Computed values

According to ωB97M-V//ωB97X-D3(BJ), the gas-phase dissociation Mo(NtBu)2Me2⁺ → Mo(NtBu)2Me⁺ + CH3 (remark: not checked against measurements) has an E$_{diss}$ at 0 K of 1.80 eV.
According to ωB97M-V//ωB97X-D3(BJ), the gas-phase dissociation TeHF⁻ → TeH + F⁻ (remark: not checked against measurements) has an E$_{diss}$ at 0 K of 1.20 eV.
According to ωB97M-V//ωB97X-D3(BJ), the gas-phase dissociation (CH2SiCl2)2⁺ → C2H4Cl3Si2⁺ (SMILES Cl[Si]1C[Si](Cl)(Cl)C1) (rearranged) + Cl (parent molecule: 1,1,3,3-tetrachloro-1,3-disilacyclobutane) (remark: not checked against measurements) has an E$_{diss}$ at 0 K of 2.16 eV.
At the ωB97M-V//ωB97X-D3(BJ) level, the gas-phase dissociation InMeI2⁻ → InI2 + CH3⁻ (remark: not checked against measurements) shows an E$_{diss}$ at 0 K of 4.25 eV.
According to ωB97M-V//ωB97X-D3(BJ), the gas-phase dissociation Zn(O2CH)⁺ → Zn + O2CH⁺ (rearranged) (remark: not checked against measurements) has an E$_{diss}$ at 0 K of 1.36 eV.
According to ωB97M-V//ωB97X-D3(BJ), the gas-phase dissociation AlMe2(CF3)⁺ → AlMe2⁺ + CF3 (remark: not checked against measurements) has an E$_{diss}$ at 0 K of 0.29 eV.
At the ωB97M-V//ωB97X-D3(BJ) level, the gas-phase dissociation Ge(allyl)Me3⁺ → Ge(allyl)Me2⁺ + CH3 (remark: not checked against measurements) shows an E$_{diss}$ at 0 K of 1.48 eV.
According to ωB97M-V//ωB97X-D3(BJ), loss of OH from gas-phase InF$_2$(OH)⁺ to form InF$_2$⁺ (remark: not checked against measurements) has an E$_{diss}$ at 0 K of 1.24 eV.
According to ωB97M-V//ωB97X-D3(BJ), Cl loss from ZrCl(NH$_2$)⁺ to give Zr(NH$_2$)⁺ in the gas phase (remark: not checked against measurements) has an E$_{diss}$ at 0 K of 4.70 eV.
According to ωB97M-V//ωB97X-D3(BJ), the CH$_3$OCF$_2$ + H⁺ dissociation channel of isolated CHF$_2$OCH$_3$⁺ (parent molecule: difluoromethyl methyl ether) (remark: not checked against measurements) has an E$_{diss}$ at 0 K of 6.90 eV.
According to ωB97M-V//ωB97X-D3(BJ), the gas-phase dissociation SiCl2(NEt2)⁺ → SiCl2⁺ + NEt2 (remark: not checked against measurements) has an E$_{diss}$ at 0 K of 5.30 eV.
According to ωB97M-V//ωB97X-D3(BJ), WH$_2$⁺(g) dissociating from its rearranged geometry to WH⁺(g) and H(g) (remark: not checked against measurements) has an E$_{diss}$ at 0 K of 2.52 eV.
At the ωB97M-V//ωB97X-D3(BJ) level, the SO$_2$ + O⁺ dissociation channel of isolated SO$_3$⁺ (remark: not checked against measurements) shows an E$_{diss}$ at 0 K of 4.34 eV.
According to ωB97M-V//ωB97X-D3(BJ), F loss from RhF$_2$(NH$_2$)⁺ to give RhF(NH$_2$)⁺ in the gas phase (remark: not checked against measurements; a ground state's spin is unsure) has an E$_{diss}$ at 0 K of 2.77 eV.
At the ωB97M-V//ωB97X-D3(BJ) level, the gas-phase dissociation SnH3(NHMe)⁻ → SnH3⁻ + NHMe (remark: not checked against measurements; the ion is at best metastable) shows an E$_{diss}$ at 0 K of 0.61 eV.
According to ωB97M-V//ωB97X-D3(BJ), the gas-phase dissociation H3PO3⁺ → HOPHO⁺ + OH (parent molecule: phosphonic acid) (remark: not checked against measurements) has an E$_{diss}$ at 0 K of 2.66 eV.
According to ωB97M-V//ωB97X-D3(BJ), the dissociation of rearranged SbH$_2$F⁺ into SbHF and H⁺ in the gas phase (remark: not checked against measurements) has an E$_{diss}$ at 0 K of 6.85 eV.
According to ωB97M-V//ωB97X-D3(BJ), the gas-phase reaction GeFCl$_3$⁻ → GeFCl$_2$⁻ + Cl (remark: not checked against measurements) has an E$_{diss}$ at 0 K of 1.89 eV.
At the ωB97M-V//ωB97X-D3(BJ) level, gas-phase elimination of atomic fluorine from CF3OCHF2⁺ yielding CF3OCHF⁺ (parent molecule: difluoromethyl trifluoromethyl ether) (remark: not checked against measurements; the ion is at best metastable) shows an E$_{diss}$ at 0 K of 0.51 eV.
According to ωB97M-V//ωB97X-D3(BJ), the gas-phase reaction SbF$_5$⁻ → SbF$_4$⁻ + F (remark: not checked against measurements; unsure, as CCSD(T) disagrees) has an E$_{diss}$ at 0 K of 2.71 eV.
At the ωB97M-V//ωB97X-D3(BJ) level, the gas-phase dissociation InEt2(hmds)⁻ → InEt2⁻ + hmds (hmds: bis(trimethylsilyl)amido) (remark: not checked against measurements) shows an E$_{diss}$ at 0 K of 3.08 eV.
At the ωB97M-V//ωB97X-D3(BJ) level, InCl$_2$(NH$_3$)⁻(g) → InCl(NH$_3$)(g) + Cl⁻(g) (remark: not checked against measurements) shows an E$_{diss}$ at 0 K of 1.45 eV.
At the ωB97M-V//ωB97X-D3(BJ) level, SbF$_2$Cl⁻(g) → SbF$_2$(g) + Cl⁻(g) (remark: not checked against measurements) shows an E$_{diss}$ at 0 K of 1.46 eV.
According to ωB97M-V//ωB97X-D3(BJ), the gas-phase dissociation SnEtCl2⁺ → SnEtCl + Cl⁺ (remark: not checked against measurements) has an E$_{diss}$ at 0 K of 7.95 eV.